the barium strontium indium oxide Ba2SrIn2O6 (I4/mmm, tetragonal) was studied in r²SCAN, where its mean on site force constant (Ba) equals 92 N/m, its mean on site force constant (Sr) equals 112 N/m, its mean on site force constant (In) equals 297 N/m and its mean on site force constant (O) equals 131 N/m.
ordered Ba0.5Ca0.5MgSi (P-3m1, trigonal) was studied in r²SCAN, where its mean on site force constant (Ba) equals 51 N/m, its mean on site force constant (Ca) equals 78 N/m, its mean on site force constant (Mg) equals 76 N/m and its mean on site force constant (Si) equals 76 N/m.
perovskite PrScO3 was studied in r²SCAN, where its mean on site force constant (Pr) equals 204 N/m, its mean on site force constant (Sc) equals 270 N/m and its mean on site force constant (O) equals 163 N/m.
Within r²SCAN, CuPN2 (I-42d, tetragonal) is found to have a mean on site force constant (Cu) of 73 N/m, a mean on site force constant (P) of 673 N/m and a mean on site force constant (N) of 405 N/m.
Within r²SCAN+rVV10, the nickel platinum sulfide Ni2PtS6 (C2/m, monoclinic) is found to have a mean on site force constant (Ni) of 269 N/m, a mean on site force constant (Pt) of 359 N/m and a mean on site force constant (S) of 158 N/m.
Within r²SCAN, the strontium indium oxide Sr2In2O5 (C2/m, monoclinic) is found to have a mean on site force constant (Sr) of 137 N/m, a mean on site force constant (In) of 240 N/m and a mean on site force constant (O) of 142 N/m.
Within r²SCAN, Mg2SeS (P3m1) is found to have a mean on site force constant (Mg) of 103 N/m, a mean on site force constant (Se) of 119 N/m and a mean on site force constant (S) of 117 N/m.
Within r²SCAN, the Ti-Ga compound Ti5Ga3 (P63/mcm, hexagonal) is found to have a mean on site force constant (Ti) of 134 N/m and a mean on site force constant (Ga) of 147 N/m.
the bismuth scandium selenide BiScSe3 (P21/m, monoclinic) was studied in r²SCAN+rVV10, where its mean on site force constant (Bi) equals 97 N/m, its mean on site force constant (Sc) equals 109 N/m and its mean on site force constant (Se) equals 90 N/m.
Within r²SCAN+rVV10, C4H6O7Sr (P21, monoclinic) is found to have a mean on site force constant (Sr) of 131 N/m, a mean on site force constant (H) of 247 N/m, a mean on site force constant (C) of 831 N/m and a mean on site force constant (O) of 457 N/m.
the tantalum nickel telluride TaNiTe5 (Cmcm, orthorhombic) was studied in r²SCAN+rVV10, where its mean on site force constant (Ni) equals 148 N/m, its mean on site force constant (Ta) equals 230 N/m and its mean on site force constant (Te) equals 106 N/m.
CuGeON (Pmc21, orthorhombic) was studied in r²SCAN, where its mean on site force constant (Cu) equals 165 N/m, its mean on site force constant (Ge) equals 502 N/m, its mean on site force constant (O) equals 284 N/m and its mean on site force constant (N) equals 362 N/m.